At the r2SCAN level, a (0 0 1) slab of zirconium cobalt hydride Zr2CoH5 (space group P4/ncc) (CoH (out of CoH2) termination above 4 H) shows a shift of the outer Co atoms toward the vacuum, relative to the slab midplane of -0.24 Å and a shift of the outer H atoms toward the vacuum, relative to the slab midplane of -0.42 Å.

At the HSE06 level, V_Sc in Sc4SeS5 (space group C2/m) (Wyckoff position 4i (0.49, 0, 0.73)) shows a (+/-) thermodynamic transition level above the valence band edge of 0.82 eV, a (+/-) thermodynamic transition level below the conduction band edge of 0.17 eV, a (-/2-) thermodynamic transition level above the valence band edge of 0.86 eV, a (-/2-) thermodynamic transition level below the conduction band edge of 0.13 eV, a (2-/3-) thermodynamic transition level above the valence band edge of 0.91 eV and a (2-/3-) thermodynamic transition level below the conduction band edge of 0.08 eV.

According to HSE06, V_Cu in strontium copper oxide SrCu2O4 (space group I41/a) has a (2+/+) thermodynamic transition level above the valence band edge of 0.36 eV, a (2+/+) thermodynamic transition level below the conduction band edge of 1.96 eV, a (+/-) thermodynamic transition level above the valence band edge of 2.11 eV and a (+/-) thermodynamic transition level below the conduction band edge of 0.21 eV.

According to r²SCAN+rVV10, a random alloy of SiS1.778Se0.222 (space group Ibam) has a formation energy per atom of -0.72 eV per atom.